First-principles data

formula & symmetry & system & theory & remark & work function [eV] \\
\hline
Pt7ZnSi2 & I4/mmm & (100) surface, 7.9 Å film & LDA & - & 5.20 \\
Al$_4$GaY$_5$ & P4/mmm & (110)-oriented surface, 10.1 Å thick film & LDA & - & 3.57 \\
Ni$_8$Te & I4/mmm & (001)-oriented surface, 5.4 Å thick film & PBEsol & - & 4.87 \\
AlGa$_2$AgLa & I$\bar{4}$m2 & (100)-oriented surface, 6.4 Å thick film & SG4 & - & 3.64 \\
Au$_4$Lu & I4/m & (100)-oriented surface, 9.9 Å thick film & BEEF-vdW & - & 4.84 \\
La3Pt2CuIn3 & P-62m & (10-10) surface, 13.3 Å film & r2SCAN & - & 2.74 \\
AgBaSb & - & (100) slab, ~7 Å thick, indexed on the ordered crystal's axes, outermost Ag replaced by Au & r2SCAN & - & 3.31 \\
Zn$_5$Pd$_4$Hf & P4/mmm & (110)-oriented surface, 8.7 Å thick film & HSE06 & - & 4.45 \\
Sb$_3$Se$_4$ & C2/m & freestanding sheet, 2 ML & r²SCAN+D3(BJ) & - & 4.61 \\
Hf$_3$N & P6$_3$22 & (11$\bar{2}$0)-oriented surface, 8.3 Å thick film & HSE06 & - & 3.36 \\
MgAgAs-type PtLuSb & - & (110)-oriented surface, 13.7 Å thick film & r2SCAN & - & 3.68 \\
VHf$_2$Te$_6$ & C2/m & freestanding sheet, 2 ML & PBEsol & - & 4.98 \\
AlZn$_4$Cu$_4$ & I4/mmm & (110)-oriented surface, 11.0 Å thick film & PBEsol & - & 4.51 \\
TiHfS$_2$Se$_2$ & P2/m & freestanding sheet, layer number N = 1 & rev-vdW-DF2 & - & 5.69 \\
Y2RhNiAl & Imm2 & (100) surface, 8.2 Å film & PBEsol & - & 3.57 \\
Ca3IrIn3Ge2 & P-62m & (10-10) surface, 19.0 Å film & HSE06 & - & 3.18 \\
MoW$_2$ & I4/mmm & (100)-oriented surface, 11.0 Å thick film & r2SCAN & - & 4.00 \\
SnGeSe$_3$ & P$\bar{3}$1m & freestanding sheet, layer number N = 1 & LDA & - & 5.39 \\
Ni$_3$Ti$_2$Si$_4$ & P$\bar{3}$m1 & (11$\bar{2}$0)-oriented surface, 7.6 Å thick film & PBEsol & - & 4.49 \\
NiCo$_2$ & - & (001) slab, ~10 Å thick ({100} of the parent cubic lattice) & HSEsol & - & 4.61 \\
Cu$_4$Au$_5$Ge & P4/mmm & (101)-oriented surface, 9.2 Å thick film & HSE06 & - & 4.47 \\
Zn$_2$Ca$_2$Sr & - & (100) slab, ~9 Å thick, indexed on the ordered crystal's axes, outermost Ca replaced by Mg & HSE06 & - & 3.02 \\
TiHf$_2$Te$_6$ & R$\bar{3}$ & freestanding sheet, layer number N = 1 & r²SCAN+D3(BJ)-ATM+SOC & doubtful & 4.81 \\
Cu$_2$AgCa$_2$ & C2/c & (010)-oriented surface, 8.4 Å thick film & HSE06 & - & 3.10 \\
Cu$_8$Pd & I4/mmm & (100)-oriented surface, 11.5 Å thick film & HISS & doubtful & 4.36 \\
AuCu5Sn6 & R-3 & (11-20) surface, 7.2 Å film & r2SCAN & - & 4.35 \\
MnTaTi & - & (110) slab, approx. thickness 11 Å, Hf instead of the outermost Mn & HSE06 & - & 4.27 \\
Zn$_2$MgP$_2$ & - & (11$\bar{2}$0) slab, ~8 Å thick, indexed on the ordered crystal's axes, outermost Zn replaced by Cu & HSE06 & doubtful: this k-mesh is coarse for a metal & 5.11 \\
Fe2Pd6Ag & - & (001) film, about 8 Å thick (on the ordered crystal's own axes), with Mn for the outermost Fe & PBEsol & - & 4.22 \\
IrLa$_2$Ca & R$\bar{3}$m & (11$\bar{2}$0)-oriented surface, 8.3 Å thick film & HSE06 & - & 2.85 \\
Nb5V & C2/m & (010) surface, 13.6 Å film & HSE06 & - & 4.66 \\
GaAu$_4$Hf & Cmmm & (100)-oriented surface, 7.3 Å thick film & r²SCAN+SOC & - & 4.82 \\